First-principles data

r2SCAN+rVV10 gives Au(001) on Al2O3(11−20) (corundum structure) an interface distance d_int of 2.10 angstrom. r2SCAN+rVV10 with HSE06 band edges predicts that tetragonal BaNb₄O₆(001)/cubic ZnSe(100), fit 2 (remark: this method failed a lab check: a barrier's change between two metals on one substrate) has a Schottky barrier height for electrons of -0.0419 eV and a Schottky barrier height for holes of 2.38 eV. r2SCAN+rVV10 predicts that trigonal CaMg₂Bi₂(0001) on rhombohedral InSe(0001) has an ideal work of separation (W_sep) of 0.344 J m⁻², a shortest interatomic distance across the interface of 2.98 angstrom and an interface dipole potential of -0.556 eV. r2SCAN+rVV10 with HSE06 band edges gives P-3m1 CaZn2P2(0001) on P41212 SiO2(001) a valence band offset (CaZn₂P₂ relative to SiO₂) of 3.72 eV and a conduction band offset (CaZn₂P₂ relative to SiO₂) of -2.34 eV. r2SCAN+rVV10 gives tetragonal CrO₂(100) on bcc W(100) an ideal work of separation (W_sep) of 4.17 J m⁻², a shortest interatomic distance across the interface of 1.86 angstrom and a contact potential difference (CPD) of 1.93 eV. r2SCAN+rVV10 with HSE06 band edges gives a monoclinic MgWO₄(110)/cubic C(110) heterostructure a valence band offset (MgWO₄ relative to C) of -2.43 eV and a conduction band offset (MgWO₄ relative to C) of -2.92 eV. r2SCAN+rVV10 gives cubic ScS(100) on cubic Ir(100), fit 3 an ideal work of separation (W_sep) of 3.29 J m⁻², a shortest interatomic distance across the interface of 2.54 angstrom and a contact potential difference (CPD) of -2.99 eV. r²SCAN predicts that double perovskite Gd₂ZnTiO₆ has a heat of formation of -3.2 eV per atom. r2SCAN+rVV10 predicts that perovskite NdScO₃(101) on P-AuBr(001) has an ideal work of separation (W_sep) of 0.471 J m⁻², a shortest interatomic distance across the interface of 2.72 angstrom and an interface dipole potential of -0.296 eV. r2SCAN+rVV10 gives In(101) on CaTiO3(001) (orthorhombic perovskite structure) (remark: this method failed a lab check: a work of adhesion's change between two substrates) a separation work of 0.530 J m⁻², an effective work of adhesion min(W_sep, 2γ_metal) of 0.534 J m⁻² and a contact angle θ of 88.0 deg. r2SCAN+rVV10 with HSE06 band edges gives cubic Ca(100)/cubic IrP₃(100) (remark: this method failed a lab check: a barrier's change between two metals on one substrate) a Schottky barrier height for electrons of 1.06 eV and a Schottky barrier height for holes of -0.364 eV. r2SCAN+rVV10 gives Fm-3m Au(111) on Ibam Ba2ZnSb2(010) a shortest interatomic distance across the interface of 2.73 angstrom and an interface dipole potential of 2.74 eV.